Calculated properties

Q: What does ωB97X-D3(BJ) give for the exchange reaction MoBr<sub>4</sub>(g) + AlI<sub>3</sub>(g) → MoBr<sub>3</sub>I(g) + AlBrI<sub>2</sub>(g)?
A: The length of the first reactant's molybdenum–bromine bond undergoing reaction is 2.36 angstrom, the Mayer bond order (MBO) of the reactive Mo–Br bond in the first reactant is 1.17, the Hirshfeld partial charge on the Mo atom of the first reactant is 0.49 e, the length of the reacting Al–I bond in the second reactant is 2.43 angstrom, the Mayer bond order (MBO) of the reactive Al–I bond in the second reactant is 1.29 and the Hirshfeld charge on Al in the second reactant is 0.35 e.